Simulation summary

crystal & system & functional & result \\
\hline
transition state for the gas-phase silylation reaction ZrF$_{4}$ + Si$_{2}$H$_{6}$ → Zr(SiH$_{3}$)F$_{3}$ + SiH$_{3}$F & singlet pathway & ωB97X-D3(BJ) & magnitude of ν$_{imag}$ 226 cm-1; zirconium–silicon interatomic distance for the additional bond joining the reactants 2.87 angstrom; bond order (Mayer) of the additional Zr···Si bonding interaction between the reactants 0.26; Σq_Hirshfeld (atoms of reactant 1) -0.13 e \\
first-order saddle point on the gas-phase potential energy surface for Al(CH$_{3}$)$_{3}$ + cyclo[OSiH$_{2}$OSiH$_{2}$OSiH$_{2}$] → Al(OSiH$_{2}$OSiH$_{2}$OSiH$_{2}$CH$_{3}$)(CH$_{3}$)$_{2}$ & singlet path; second reactant: a molecular model of a siloxane ring of three Si; surface modeled: silica & ωB97X-D3(BJ) & magnitude of ν$_{imag}$ 174 cm-1; aluminum–silicon interatomic distance for the additional bond joining the reactants 2.83 angstrom; bond order (Mayer) of the additional Al···Si bonding interaction between the reactants 0.12; Σq_Hirshfeld (atoms of reactant 1) 0.08 e \\